With r2SCAN+rVV10, harmonic, we obtain for ScHf₃Zr₂CuTe₂ (Amm2, no. 38) (element: Te) a lowest optical phonon at Γ (negative if imaginary) by r2SCAN of 95 cm⁻¹, a highest phonon at Γ without the LO shift by r2SCAN of 231 cm⁻¹, a lowest phonon among the waves that double the cell (negative if imaginary) by r2SCAN of 56 cm⁻¹, a most imaginary phonon (negative, or 0 if there is none) by r2SCAN of 0 cm⁻¹, a top of the phonon spectrum by r2SCAN of 254 cm⁻¹ and a mean phonon frequency by r2SCAN of 147 cm⁻¹.